Calculated properties

[HSE06 hybrid DFT] double perovskite LiLa2IrO6(010) slab, O-terminated, with O beneath, from the bulk band edges: valence band maximum below the vacuum level = 6.1 eV
[HSE06 hybrid DFT] InGaO3(0001) slab [R-3], Ga-terminated, with 3 O beneath, from the bulk band edges: valence band maximum below the vacuum level = 7.8 eV
[r2SCAN meta-GGA] CuBSeS(012) slab [I2_12_12_1], S-terminated, with Cu2B2Se2 beneath, from the bulk band edges: valence band maximum below the vacuum level = 5.3 eV
[HSE06 hybrid DFT] Ti2Pt2GaBi(112) slab [I-42d], terminated by half a plane of Ti, with Ti and Pt beneath, from the bulk band edges: valence band maximum below the vacuum level = 3.8 eV
[HSE06 hybrid DFT] TlNO3-III(010) slab, terminated by half a plane of Tl, with O, N2O4, O, 2 Tl and O beneath, from the bulk band edges: valence band maximum below the vacuum level = 6.9 eV
[HSE06 hybrid DFT] C2H3ClCuN(001) slab [Pnma], CuH-terminated, with N beneath, from the bulk band edges: valence band maximum below the vacuum level = 5.9 eV
[r2SCAN meta-GGA] Ce3AlTiS7(10-10) slab [P6_3], S-terminated, with S and Ce beneath, from the bulk band edges: valence band maximum below the vacuum level = 4.3 eV
[r2SCAN meta-GGA] Ba8ZrTi7O24(110) slab [I4mm], terminated by half a plane of O, with Ba4ZrTi3O4 beneath, from the bulk band edges: valence band maximum below the vacuum level = 6.2 eV
[r2SCAN meta-GGA] Y3IrO6(10-11) slab [R-3], terminated by half a plane of Ir, with O and O beneath, from the bulk band edges: valence band maximum below the vacuum level = 5.0 eV
[r2SCAN meta-GGA] hexagonal Y2O2S(10-10) slab, terminated by half a plane of S, with YO beneath, from the bulk band edges: valence band maximum below the vacuum level = 6.2 eV
[r2SCAN meta-GGA] BaMn2As2 [I4/mmm], (001) surface, ending in half a plane of Ba over As, from the bulk band edges (remark: The ionisation energy lies outside the usual range, so it may be wrong): valence band maximum below the vacuum level = 1.4 eV
[HSE06 hybrid DFT] Ce2NCl3(010) slab [Ibam], Cl-terminated, with Ce beneath, from the bulk band edges: valence band maximum below the vacuum level = 6.4 eV